First-principles data

* TmNdS3 (space group P21/m, no. 11): r2SCAN cell volume per atom 22.7 Å3/atom
* DyTbK2S4 (space group P2/m, no. 10): r2SCAN+rVV10 (remark: 4f levels left out) computed energy band gap 2.60 eV
* SrIr2GaSn (space group P4/nmm): r2SCAN shear modulus of elasticity 31.9 GPa, E-modulus 87.9 GPa, Poisson's ratio ν 0.38, density ρ 10.6 g/cm³, bulk modulus of elasticity 119 GPa, universal anisotropy index (5G_V/G_R + K_V/K_R − 6) 0.32
* C38H30Cl2O2P2Ru (space group P-1, no. 2): r2SCAN+rVV10 cell volume per atom 10.7 Å3/atom
* AuRbSb (space group Imma, no. 74): r2SCAN+rVV10 Au–Sb nearest-neighbor distance 2.63 Å, Rb–Sb nearest-neighbor distance 3.67 Å
* Mo2WTa2Ti4 (space group P-1, no. 2): r2SCAN per-atom electron population of the occupied Ti(3d) states 2.8, Ti 3d-band center vs. E_F (occupied states) -1.42 eV, per-atom electron population of the occupied Ta(5d) states 4.0, Ta 5d-band center vs. E_F (occupied states) -1.99 eV, per-atom electron population of the occupied W(5d) states 5.1, W 5d-band center vs. E_F (occupied states) -1.89 eV
* Ca2GeN (space group Cmcm, no. 63): r2SCAN imaginary part of the interband dielectric function at 3 eV 10, imaginary part of the interband dielectric function at 5 eV 5.3
* RhCaSbO6 (space group P-31c, no. 163): r2SCAN N_3d(E_F) of Ca in states/(eV·Ca atom) 0.025, N_4d(E_F) of Rh in states/(eV·Rh atom) 0.91, N_5s(E_F) of Sb in states/(eV·Sb atom) 0.013, N_5p(E_F) of Sb in states/(eV·Sb atom) 0.017, N_2p(E_F) of O in states/(eV·O atom) 0.14
* NaSn2SbBr8 (space group P2/m): r2SCAN+rVV10 ΔE_f -0.90 eV/atom
* Bi3AsS3 (space group P21/m, no. 11): r2SCAN+rVV10 shifted to the HSE06 gap computed optical absorption onset relative to E_g 0.16 eV, direct absorption edge (α = 10 μm⁻¹) 1.17 eV, α_dir(589 nm) 80 per μm, ideal PCE at 0.5 μm absorber thickness (direct transitions only) 20.8 %
* Ba3LuB9O18 (space group P63/m): r2SCAN average net Bader charge per Ba atom 1.70 e, average net Bader charge per Lu atom 2.30 e, average net Bader charge per B atom 2.41 e, average net Bader charge per O atom -1.62 e
* Ru3NiY2 (space group R-3m, no. 166): r2SCAN C_abs/V of a small sphere in water (400–700 nm) 12 μm²/μm³, C_abs/V of a small sphere in water (700–1350 nm) 2.5 μm²/μm³
* Sn2Rh7Sr3 (space group R-3m, no. 166): r2SCAN C_abs/V of a small sphere in water (400–700 nm) 20 μm²/μm³, C_abs/V of a small sphere in water (700–1350 nm) 4.1 μm²/μm³
* Hf2AsPS2 (space group Imm2, no. 44): r2SCAN per-atom electron population of the occupied Hf(5d) states 2.9, per-atom electron population of the occupied As(4s) states 1.6, As 4s-band center vs. E_F (occupied states) -10.95 eV, per-atom electron population of the occupied As(4p) states 3.5, As 4p-band center vs. E_F (occupied states) -3.15 eV, per-atom electron population of the occupied P(3p) states 3.7
* C12H8O2N4 (space group C2/m, no. 12): r2SCAN+rVV10 conduction-band effective mass at 3° from the a axis 2.9 m_0, electron effective mass along b 5.1 m_0, electron effective mass at 3° from the normal to the ab plane 9.3 m_0
* SnPt2RhBa8 (space group Cmmm, no. 65): r2SCAN Ba–Rh nearest-neighbor distance 3.01 Å, Ba–Pt nearest-neighbor distance 3.16 Å, Ba–Sn nearest-neighbor distance 3.43 Å
* RbK2UCl6 (space group R3): r2SCAN+U spin splitting between the valence band edges 3.37 eV, energy of the other spin channel's band edge above the conduction band minimum 0.12 eV
* Ag4I3Br (space group I-42m): r2SCAN+rVV10 shear modulus of elasticity 3.3 GPa, E-modulus 9.5 GPa, Poisson's ratio ν 0.45, density ρ 5.56 g/cm³, bulk modulus of elasticity 32.9 GPa, universal anisotropy index (5G_V/G_R + K_V/K_R − 6) 2.2
* PtTiSi (space group Pnma, no. 62): r2SCAN V_zz(Ti) -1.78 ×10²¹ V/m², EFG asymmetry parameter η at the Ti site 0.13, Ti quadrupolar coupling constant C_Q (absolute value) 10.6 MHz, highest pure quadrupole resonance frequency of titanium 2.27 MHz, V_zz(Si) -0.68 ×10²¹ V/m², EFG asymmetry parameter η at the Si site 0.91
* ZrNiGe2 (space group P4/nmm): r2SCAN C11 228 GPa, C12 87.3 GPa, C13 95.5 GPa, C33 182 GPa, C44 101 GPa, C66 100 GPa
* AlIn2AuBa (space group I4mm, no. 107): r2SCAN g(E_F) 0.42 per eV per atom
* Al11IrSr (space group C2/m, no. 12): r2SCAN computed energy band gap 0.00 eV
* PrIr4B4 (space group P42/n): r2SCAN g(E_F) 0.26 per eV per atom
* Al2UO6 (space group C2/m): r2SCAN m*_DOS (electrons) 19 m_0, conduction-band effective DOS at 300 K 2.1e+21 cm⁻³, energy separation between the two lowest conduction bands 0.01 eV, hole mass 2.0 m_0, valence-band density-of-states effective mass 4.1 m_0, 300 K effective density of valence-band states N_V 2.1e+20 cm⁻³